Simulation summary

amorphous InGaZnO4 of low density (4.75 g/cm³), In atom (neighbours O at 2.04, 2.16, 2.16 and 2.24 Å; H at 1.82 Å; nearest metal In at 3.04 Å; 1.66 Å from the defect) at an O vacancy holding one H (charge +1; as H on metal; the missing O was bonded to 2 In and 1 Zn; nearest metals In at 1.7 Å, In at 2.4 Å, Ga at 3.1 Å, Zn at 3.3 Å and In at 3.6 Å) / r2SCAN ΔSCF (remark: not checked against measurements; a learned potential made the glass; without the cell's charged background, about 0.2 eV higher per unit of positive charge) / core-level In 3d binding-energy shift (relative to its element's mean in the defect-free film): 0.16 eV
HfO2 on InGaZnO4 (both amorphous), In atom (bonded to 6 O at 2.11 to 2.33 Å; 4.5 Å into the amorphous InGaZnO4 from the interface) in a stack / HSE06 ΔSCF (remark: atoms' shifts narrowly missed their lab check; one small model of the interface) / core-level In 3d binding-energy shift (relative to the mean line inside the amorphous InGaZnO4): -0.13 eV
amorphous In-Ga-Zn oxide (In:Ga:Zn = 2:1:1), In atom (with a share of the trapped electrons; neighbours O at 2.10, 2.14 and 2.26 Å; nearest metal Zn at 2.76 Å; 4.51 Å from the defect) at an O vacancy holding one H (charge -1; as H on metal; the missing O was bonded to 2 Ga and 1 Zn; nearest metals Ga at 1.7 Å, Ga at 1.9 Å, Zn at 2.4 Å, Ga at 2.6 Å and Ga at 3.7 Å) / HSE06 ΔSCF on r2SCAN geometries (remark: not checked against measurements; a learned potential made the glass; the structure isn't a minimum in HSE06; metals trap two of the electrons, and in HSE06 such forms are almost never as stable as charge +1; without the cell's charged background, about 0.2 eV higher per unit of positive charge) / core-level In 3d binding-energy shift (relative to its element's mean in the defect-free film): -0.18 eV
In-Ga-Zn oxide (amorphous, 5:1:3 metal atomic ratio), In atom (neighbours O at 2.03, 2.10, 2.25 and 2.26 Å; H at 1.85 Å; nearest metal Zn at 3.10 Å; 1.85 Å from the defect) at an O vacancy holding one H (charge +1; as H on metal; the missing O was bonded to 3 In and 1 Zn; nearest metals In at 1.9 Å, In at 2.5 Å, In at 2.5 Å, Zn at 2.6 Å and In at 3.3 Å) / r2SCAN ΔSCF (remark: not checked against measurements; a learned potential made the glass; includes a lasting rearrangement of the glass; without the cell's charged background, about 0.2 eV higher per unit of positive charge) / core-level In 3d binding-energy shift (relative to its element's mean in the defect-free film): 0.19 eV
In-Ga-Zn oxide (amorphous, 3:1:1 metal atomic ratio), In atom (neighbours O at 2.06, 2.17, 2.20 and 2.44 Å; H at 1.75 Å; nearest metal Zn at 3.07 Å; 1.75 Å from the defect) at an O vacancy holding two H (charge 0; as two H on metals; the missing O was bonded to 1 In and 3 Zn; nearest metals Zn at 1.9 Å, Zn at 2.1 Å, In at 2.1 Å, Zn at 2.8 Å and Zn at 3.3 Å) / HSE06 ΔSCF on r2SCAN geometries (remark: not checked against measurements; a learned potential made the glass) / core-level In 3d binding-energy shift (relative to its element's mean in the defect-free film): 0.25 eV
amorphous In-Ga mixed oxide with a molar In-to-Ga ratio of 3:1, In atom (neighbours O at 2.04, 2.09, 2.13, 2.19 and 2.37 Å; nearest metal In at 3.24 Å; 2.88 Å from the defect) at interstitial H (charge +1; as a hydroxyl; nearest metals In at 2.5 Å, In at 2.7 Å, In at 2.7 Å, In at 2.9 Å and In at 3.2 Å) / r2SCAN ΔSCF (remark: not checked against measurements; a learned potential made the glass; without the cell's charged background, about 0.2 eV higher per unit of positive charge) / core-level In 3d binding-energy shift (relative to its element's mean in the defect-free film): 0.29 eV
In-Ga-Zn oxide (amorphous, 1:1:2 metal atomic ratio), In atom (neighbours O at 2.06, 2.10, 2.28 and 2.33 Å; H at 1.72 Å; nearest metal Zn at 3.06 Å; 1.72 Å from the defect) at an O vacancy holding two H (charge +2; as one H on metal and a hydroxyl; the missing O was bonded to 2 In and 2 Zn; nearest metals In at 2.0 Å, Zn at 2.5 Å, In at 2.8 Å, Zn at 3.1 Å and Zn at 3.5 Å) / LAK ΔSCF on r2SCAN geometries (remark: not checked against measurements; a learned potential made the glass; without the cell's charged background, about 0.2 eV higher per unit of positive charge) / core-level In 3d binding-energy shift (relative to its element's mean in the defect-free film): 0.24 eV
In-Ga-Zn oxide (amorphous, 4:2:3 metal atomic ratio), In atom (neighbours O at 2.05, 2.06, 2.16, 2.25, 2.37 and 2.51 Å; nearest metal Zn at 3.24 Å; 2.63 Å from the defect) at interstitial H (charge +1; as a hydroxyl; nearest metals Ga at 2.5 Å, In at 2.5 Å, In at 2.6 Å, Ga at 2.7 Å and In at 2.8 Å) / r2SCAN ΔSCF (remark: not checked against measurements; a learned potential made the glass; without the cell's charged background, about 0.2 eV higher per unit of positive charge) / core-level In 3d binding-energy shift (relative to its element's mean in the defect-free film): 0.32 eV
zinc-blende InP [F-43m, #216], interstitial P (P_{i}), charge +1, atom: In with 3 P at 2.45 to 2.48 Å, part of the defect / PBEsol ΔSCF on r2SCAN geometries (remark: such values missed their lab check, which had only other elements; one k-point can split like atoms by about 0.3 eV) / core-level In 3d binding-energy shift (relative to the perfect crystal): 0.51 eV
In-Ga-Zn oxide (amorphous, 4:1:1 metal atomic ratio), random atom, free of defects / r2SCAN ΔSCF (remark: not checked against measurements; a learned potential made the glass) / core-level In 3d binding-energy shift (relative to its element's mean in the defect-free film, mean over 8 sites): -0.01 eV / core-level In 3d binding-energy shift (relative to its element's mean in the defect-free film, lowest of 8 sites): -0.49 eV / core-level In 3d binding-energy shift (relative to its element's mean in the defect-free film, highest of 8 sites): 0.39 eV / scatter (1σ) of the core-level In 3d binding-energy shift (over 8 sites): 0.25 eV / core-level In 3d binding-energy shift (relative to its element's mean in the defect-free film, mean over the 3 sites where it's bonded to 5 O): 0.06 eV / core-level In 3d binding-energy shift (relative to its element's mean in the defect-free film, mean over the 4 sites where it's bonded to 6 O): -0.16 eV
In-Ga-Zn oxide (amorphous, 3:1:2 metal atomic ratio), In atom (with a share of the trapped electrons; neighbours O at 2.23, 2.34, 2.36 and 2.60 Å; nearest metal In at 3.09 Å; 1.5 Å from the defect) at an O vacancy holding one H (charge -1; as H on metal; the missing O was bonded to 3 In; nearest metals In at 1.5 Å, In at 2.2 Å, Ga at 2.5 Å, In at 2.7 Å and In at 3.5 Å) / HSE06 ΔSCF on r2SCAN geometries (remark: not checked against measurements; a learned potential made the glass; it may ionize in a larger cell; metals trap two of the electrons, and in HSE06 such forms are almost never as stable as charge +1; includes a lasting rearrangement of the glass; without the cell's charged background, about 0.2 eV higher per unit of positive charge) / core-level In 3d binding-energy shift (relative to its element's mean in the defect-free film): -0.43 eV
In-Ga-Zn oxide (amorphous, 1:3:6 metal atomic ratio), In atom (with a share of the trapped electrons; neighbours O at 2.14, 2.20, 2.27 and 2.35 Å; nearest metal Zn at 2.58 Å; 3.4 Å from the defect) at an O vacancy holding one H (charge -1; as H on metal; the missing O was bonded to 1 In, 1 Ga and 1 Zn; nearest metals Ga at 2.1 Å, Zn at 2.3 Å, Zn at 3.1 Å, In at 3.4 Å and Zn at 3.5 Å) / LAK ΔSCF on r2SCAN geometries (remark: not checked against measurements; a learned potential made the glass; it may ionize in a larger cell; metals trap two of the electrons, and in HSE06 such forms are almost never as stable as charge +1; without the cell's charged background, about 0.2 eV higher per unit of positive charge) / core-level In 3d binding-energy shift (relative to its element's mean in the defect-free film): -0.91 eV
amorphous In-Ga-Zn oxide (In:Ga:Zn = 10:1:1), In atom (neighbours O at 2.13, 2.16, 2.19, 2.22 and 2.24 Å; H at 1.94 Å; nearest metal In at 3.18 Å; 1.94 Å from the defect) at an O vacancy holding two H (charge 0; as two H on metals; the missing O was bonded to 3 In and 1 Zn; nearest metals In at 2.1 Å, In at 2.2 Å, Zn at 2.3 Å, In at 3.1 Å and In at 3.2 Å) / LAK ΔSCF on r2SCAN geometries (remark: not checked against measurements; a learned potential made the glass) / core-level In 3d binding-energy shift (relative to its element's mean in the defect-free film): -0.25 eV
SiO2 on InGaZnO4 (both amorphous), In atom (bonded to 4 O at 2.00 to 2.12 Å; 1.9 Å into the amorphous InGaZnO4 from the interface) in a stack / PBEsol ΔSCF on HSE06 geometries (remark: atoms' shifts narrowly missed their lab check; one small model of the interface) / core-level In 3d binding-energy shift (relative to the mean line inside the amorphous InGaZnO4): 0.45 eV / initial-state part of the In 3d shift (relative to the mean line inside the amorphous InGaZnO4): 0.41 eV / final-state (screening) part of the In 3d shift (relative to the mean line inside the amorphous InGaZnO4): 0.04 eV
amorphous In-Zn mixed oxide with a molar In-to-Zn ratio of 1:1, In atom (with a share of the trapped electrons; neighbours O at 2.13, 2.20, 2.25 and 2.26 Å; nearest metal In at 2.97 Å; 1.69 Å from the defect) at an O vacancy (charge 0; the missing O was bonded to 2 In and 1 Zn; nearest metals In at 1.7 Å, Zn at 1.7 Å, In at 1.8 Å, Zn at 3.4 Å and Zn at 3.5 Å) / LAK ΔSCF on r2SCAN geometries (remark: not checked against measurements; a learned potential made the glass) / core-level In 3d binding-energy shift (relative to its element's mean in the defect-free film): -0.28 eV
bixbyite In2O3 [Ia-3, #206], H-vacancy pair (H_{i}–V_{O}), charge +1, atom: In with 5 O at 2.10 to 2.18 Å, 2.4 Å from the defect / PBEsol ΔSCF on r2SCAN geometries (remark: such values missed their lab check, which had only other elements; the H fills the vacancy) / core-level In 3d binding-energy shift (relative to the same site in the perfect crystal): 0.59 eV / core-level In 3d binding-energy shift (relative to the mean over In's sites in the perfect crystal): 0.60 eV